First-principles data

orthorhombic CaRhIn [Pnma] was studied in r²SCAN, where its ħω_ph at 50% of cumulative ρ(77 K) equals 9.2 meV.